{"compound": "rhenium phosphide (Re₂P)", "space_group": "No. 62", "system": "r2SCAN structure, axes b < a < c", "method": "LAK + Boltzmann transport with a constant mean free path", "remark": "the same calculation in r2SCAN missed its lab check", "295 K ordinary Hall coeff. (low field, B along a, − for electrons, + for holes) [×10⁻¹⁰ m³/C]": -1.52, "ordinary RH at 295 K (H ∥ b, low-field limit, negative if electron-like) [×10⁻¹⁰ m³/C]": -1.77, "initial slope dρ_H/dB of the ordinary Hall resistivity at 295 K for B ∥ c (negative if electron-like) [×10⁻¹⁰ m³/C]": 0.578, "orientation-averaged normal Hall coefficient at 295 K (low field, negative for n-type conduction) [×10⁻¹⁰ m³/C]": -0.903}